DFT results

Calculations on Si: the Si(001) surface with 1 Cl, 1 Ge and 3 H added, structure 4dd133 with PBEsol yield an E − E_start of -3.60 eV.